First-principles data

Within DFT-HSE06, the (001) surface of Ir2Rh (space group I41/amd) (17.2 Å film) (remark: doubtful: it includes the strain energy of another functional's geometry) is found to have a surface formation energy of 3.01 J m⁻². Within DFT-r2SCAN, Hf5Te8 (space group C2/m) is found to have an electronic density of states near the Fermi level (within about 0.4 eV) of 0.452 states/eV per atom. A neutral vacant tin site (Va_Sn) in Cu4In3Sn (space group Pmm2) (supercell size: 32 atoms) was studied in DFT-HSE06, where its electronic density of states near the Fermi level (within about 0.4 eV) equals 0.275 states/eV per atom. Within BEEF-vdW, a neutral vacant zinc site (Va_Zn) in Fe2IrZn (space group Cmmm) (supercell size: 32 atoms) is found to have an electronic density of states near the Fermi level (within about 0.4 eV) of 0.858 states/eV per atom, a spin polarisation in the vicinity of the Fermi level of -24.34 %, a net spin magnetic moment per cell of 41.24 μ_B and a maximum local spin moment of 2.495 μ_B. Nickel on the calcium site (Ni_Ca) in CaAl2O4 (monocalcium aluminate) (space group P2_1/m) (site fraction 1/4) was studied in DFT-HSE06, where its calculated largest spacing between adjacent energy levels near the Fermi level equals 4.343 eV, its calculated occupied-unoccupied gap equals 4.343 eV, its net spin magnetic moment per cell equals 2 μ_B and its maximum local spin moment equals 1.728 μ_B. The (001) surface of HgP2 (space group P43212) (19.6 Å film) was studied in DFT-HSE06, where its calculated energy band gap equals 1.94 eV. AgCuIn2Se4 (1 0 0) (space group I-42m) (14.8-Å-thick slab) was studied in r2SCAN+D3(BJ), where its ionization energy equals 5.73 eV. ordered Cd0.625Hg0.25Zn0.125S (space group Cm) was studied in DFT (LDA), where its calculated largest spacing between adjacent energy levels near the Fermi level equals 0.680 eV and its calculated occupied-unoccupied gap equals 0.680 eV. Mg4La2PdPt (space group Amm2) was studied in SevenNet-l3i5 (machine-learned potential), where its v_t (polycrystal) equals 1.498 km s⁻¹ and its Debye characteristic temperature from elastic data equals 175.2 K. Indium on the mercury site (In_Hg) (site 1 of 3) in CdHg6SeTe6 (space group Imm2) (site fraction 1/12) was studied in N12 (remark: doubtful: it includes the strain energy of another functional's geometry), where its substitution energy equals 0.07 eV. CoCu3In6 (11-20) (space group P3m1) (4.5-Å-thick slab) was studied in DFT-PBEsol (remark: doubtful), where its electronic density of states near the Fermi level (within about 0.2 eV) equals 0.573 states/eV per atom. Within DFT-r2SCAN, the (0001) surface of Sr4HgPb2 (space group R-3m) (9.2 Å film) is found to have a surface formation energy of 0.38 J m⁻². PdCu5 (1 0 0) (space group Cmmm) (5.5-Å-thick slab) was studied in optB88-vdW (remark: doubtful: it includes the strain energy of another functional's geometry), where its surface formation energy equals 1.87 J m⁻². Within DFT-PBEsol, Ba2Y2LiCuSe6 (space group Pm) is found to have an electron band mass of 0.49 m_0. A neutral Se-on-Te antisite (site 1 of 3) in Cd8SSe2Te5 (space group Pmm2) (32-atom cell, from the pure elements) was studied in DFT-r2SCAN, where its defect formation enthalpy ΔH_f equals -0.40 eV. Within DFT-PBEsol, phosphorus on the sulfur site (P_S) in TiS (titanium(II) sulfide) (space group P6_3/mmc) (site fraction 1/18) is found to have an electronic density of states near the Fermi level (within about 0.4 eV) of 0.563 states/eV per atom.